{"compound": "amorphous mixed oxide of indium, gallium and zinc in the atomic proportions 2:3:1", "system": "O atom (neighbours Ga at 1.83 Å (which has 4 O), In at 2.12 Å (4 O), In at 2.13 Å (4 O); 2.69 Å from the defect) at an O vacancy (charge 0; the missing O was bonded to 3 In; nearest metals In at 1.4 Å, In at 2.1 Å, In at 2.2 Å, Ga at 3.1 Å and Zn at 3.3 Å)", "method": "LAK with a full core hole on r²SCAN geometries", "remark": "such values missed their lab check; a learned potential made the glass", "O K-edge onset energy relative to that of the same atom in the defect-free cell [eV]": -0.79, "centre-of-gravity shift of the O K-edge absorption spectrum with respect to the same atom in the defect-free cell [eV]": -0.21}
{"compound": "W2C", "space_group": "P-31m, No. 162", "system": "Na at an interstitial site (Na_i)", "method": "RPBE on r²SCAN geometries", "remark": "not checked against measurements", "solution energy of Na relative to bulk Na [eV]": 6.58}
{"compound": "amorphous In-Ga-Zn oxide (In:Ga:Zn = 1:3:2)", "system": "O atom (bonded to 1 In, 2 Ga and 2 Zn; to 1 In, 1 Ga and 2 Zn without the defect; 2.32 Å from the defect) at an O vacancy (charge +2; the missing O was bonded to 2 Ga and 1 Zn; nearest metals Ga at 2.0 Å, Zn at 2.2 Å, Ga at 2.2 Å, Ga at 2.9 Å and Ga at 2.9 Å)", "method": "HSE06 on r²SCAN geometries", "remark": "such values missed their lab check; a learned potential made the glass", "oxygen-17 quadrupolar coupling C_Q [MHz]": -1.08}
{"compound": "a single Na adatom on Si(111), with one F on each top Si atom", "method": "r²SCAN+rVV10", "remark": "may depend on the cell and k-mesh; an idealized termination", "minimum adatom–F distance at the TS of the lowest-barrier hop [Å]": 2.16, "saddle-point height over the outermost atom of the clean surface, lowest-energy hopping path [Å]": 1.07, "Hirshfeld spin moment (absolute value) of the diffusing adatom at the top of the lowest hopping barrier [μ_B]": 0.00}